At the DFT (r2SCAN) level, copper germanium sulfide (space group Imm2) (+1.2% uniaxial strain along [001]) shows an average DOS within approximately ±0.2 eV of the Fermi level of 0.057 states/eV per atom, a strain energy of 0.461 meV atom⁻¹ and a uniaxial stress (tension positive) of 0.701 GPa.

According to DFT (PBEsol), Zr4CN (space group Cmmm) (remark: without LO-TO splitting) has a maximum zone-center phonon frequency (no LO-TO splitting) of 596 cm⁻¹.

According to vdW-DF3-opt2, I₂Pb₂Te (space group R3̄m) has a calculated direct gap Eg,dir of 1.429 eV.

At the DFT (PBEsol) level, lanthanum tungsten nitride (space group P2₁/m) shows a mass per unit volume of 7.394 g/cm^3, an average nearest-neighbor distance of 1.977 Å, a lattice parameter a of 5.770 Å, a length of lattice vector b of 3.910 Å, a unit-cell parameter c of 7.646 Å and a conventional-cell β of 108.3 deg.

At the ωB97X level, GaAl2PAs2 (space group P3m1) (+1.2% biaxial strain in the (0001) plane) shows an atomic volume of 22.4 A^3/atom.

According to DFT (r2SCAN), SrPtGe3 (space group I4mm) (+1.2% uniaxial strain along [001]) has an average DOS within approximately ±0.2 eV of the Fermi level of 0.319 states/eV per atom, a strain energy of 0.807 meV atom⁻¹ and a uniaxial stress (tension positive) of 1.024 GPa.

According to PET-OMAD-S (machine-learned potential), CuSiAsTe (space group R3m) has a lowest optical phonon frequency at Γ (imaginary shown as negative) of 48.97 cm⁻¹.

According to MACE-MPA-0 (machine-learned potential), KSePS (space group Cc) has an E_f of -0.65 eV/atom.

According to hybrid DFT (HSE06), RbAg2YCl6 (space group R-3) has a lowest optical phonon frequency at Γ (imaginary shown as negative) of 28.15 cm⁻¹.

According to DFT (r2SCAN), AgNaRb₂Se₄Ti (space group C222) (at 2 GPa) (remark: without LO-TO splitting) has a maximum zone-center phonon frequency (no LO-TO splitting) of 342 cm⁻¹.

According to r2SCAN+SOC, AuGa₆La (space group P4/mmm) has an average DOS within approximately ±0.2 eV of the Fermi level of 0.255 states/eV per atom.

At the DFT (PBEsol) level, full-Heusler AlFe₂Ta (space group Fm3̄m) (+0.8% biaxial strain in the (110) plane) shows a calculated direct gap Eg,dir of 0.227 eV.

At the hybrid DFT (HSE06) level, Hf4CB3 (space group Pm-3m) shows an atomic volume of 13.6 A^3/atom.

At the DFT (PBEsol) level, AuCu (space group P6̄m2) shows an average DOS within approximately ±0.2 eV of the Fermi level of 0.316 states/eV per atom, an average vF of 10.83 10⁵ m/s, a Drude ħω_p (rms average over x, y and z) of 8.324 eV, a free-carrier plasma energy in the ab plane of 8.244 eV, a free-carrier plasma energy in the c direction of 8.483 eV and a mean ρ0 × λ over crystal directions of 7.957 10⁻¹⁶ Ω m².

At the PET-OMat-S (machine-learned potential) level, Co₃Ni₈Pd (space group C2/m) shows a G_Hill of 91.65 GPa, a VRH Young's modulus of 236.8 GPa, a highest phonon frequency at q = 0 for the cell used in the calculation of 291.0 cm⁻¹, an alloy formation enthalpy from the I4/mmm parent compounds CoNi₂ and PdNi₂ of 23.35 meV atom⁻¹, a Hill-averaged Poisson ratio of 0.292 and a polycrystalline P-wave velocity of 5.793 km s⁻¹.

According to DFT (PBEsol), AuC₂PTa₄ (space group P6̄m2) has a c33 of 418.4 GPa, a c44 of 134.2 GPa, a Hill-averaged Poisson ratio of 0.282, a polycrystalline P-wave velocity of 5.333 km s⁻¹, a polycrystalline shear wave velocity of 2.937 km s⁻¹ and a Debye temperature ΘD from the average sound velocity of 405.5 K.

At the SevenNet-0 (machine-learned potential) level, B₃InN₄ (space group P4̄3m) shows a G_Hill of 90.46 GPa, a VRH Young's modulus of 248.1 GPa, a c11 of 425.6 GPa, a c12 of 268.2 GPa, a c44 of 99.30 GPa and a Hill-averaged Poisson ratio of 0.371.

According to hybrid DFT (HSE06), CdSeSnTe (space group P6₃mc) has a calculated Eg of 0.80 eV.

According to DFT (PBEsol), Bi₃Cd₂KMg₂ (space group R3̄m) has an atomic volume of 31.8 A^3/atom.

At the DFT (PBEsol) level, K2BeO2 (space group I4/mmm) shows an atomic volume of 17.8 A^3/atom.

At the DFT (LDA) level, Au2Pd2SnSb (space group I4mm) shows an average DOS within approximately ±0.2 eV of the Fermi level of 0.468 states/eV per atom.

At the DFT (PBEsol) level, AlBN2 (space group R3m) (+3% biaxial strain in the (0001) plane, other dimensions held) shows a strain energy of 25.64 meV atom⁻¹ and an average in-plane stress (σxx + σyy)/2 (tensile > 0) of 15.89 GPa.

At the hybrid DFT (HSE06) level, H₆NaRuY (space group F4̄3m) (-0.8% biaxial strain in the (111) plane) shows a calculated Eg of 3.96 eV.

At the DFT (r2SCAN) level, Al₂RhZr (space group P4/mmm) shows a basal-plane ρλ of 9.944 10⁻¹⁶ Ω m² and a ρ0λ along c of 19.40 10⁻¹⁶ Ω m².